Compound; Symmetry; Functional; Minimum optical phonon frequency ω_min at the Γ point (imaginary modes negative) [cm-1]
GdAuGe; P6_3/mmc; PET-OMat-S (machine-learned potential); -79.88
CdZn4SeTe4; Cm; SevenNet-l3i5 (machine-learned potential); 25.01
Na2ScMnO4; P2/m; MACE-MPA-0 (machine-learned potential); -211.5
Ag3TaSeTe3; R3m; GGA-PBEsol; 32.13
Ni2Ge3; C2/c; PET-OMat-S (machine-learned potential); 67.95
Nb2VW3; P4/mmm; MACE-MPA-0 (machine-learned potential); 74.57
Hf4Cu3; I4/mmm; PET-OMAD-S (machine-learned potential); 52.93
In5AlAs3Sb3; Amm2; MACE-MPA-0 (machine-learned potential); 16.63
Mg2ZrCu4Ge; P4/mmm; MACE-MPA-0 (machine-learned potential); 62.36
HfNi2Zn; P4/mmm; HSE; 104.4
TlInBiH; P3m1; rev-vdW-DF2; 35.49
Ag4Y3SbO4S4; I4mm; SevenNet-0 (machine-learned potential); -51.40